r2SCAN+U run on LiLa2MoO6 [P21/c] finished: effective density of states for holes at T = 300 K = 4.6e+20 per cm³, valence-band separation Ev1 − Ev2 within the VBM spin channel = 0.00 eV, energy offset to the valence-band maximum of the other spin channel = 1.76 eV
r2SCAN meta-GGA run on lanthanum manganese tin germanide LaMn6Sn4Ge2 [P6/mmm, hexagonal] finished: Drude plasma energy ħΩ_p = 3.57 eV, rms band velocity at the Fermi level = 3.88 ×10⁵ m/s, product of resistivity and mean free path = 17.3 ×10⁻¹⁶ Ω m², lowest plasma frequency ωp = 3.22 eV, highest plasma frequency ωp in any direction = 3.74 eV, ρλ product along the best axis = 16.0 ×10⁻¹⁶ Ω m²
r2SCAN+rVV10 shifted to the HSE06 gap run on silver gallium iodide AgGaI4 [I-4, tetragonal] finished: long-wavelength index of refraction = 2.12, high-frequency dielectric constant ε∞ = 4.51, refractive index at a wavelength of 589 nm = 2.22, long-wavelength refractive-index anisotropy = 0.004, birefringence at 589 nm = 0.004, Abbe number Vd = 14
r2SCAN meta-GGA run on vanadium molybdenum carbide V2Mo2C3 [C2/m, monoclinic] finished: V 3d contribution to N(EF) in states per eV per V atom = 0.89, Mo 4d contribution to N(EF) in states per eV per Mo atom = 0.69, C 2p contribution to N(EF) in states per eV per C atom = 0.073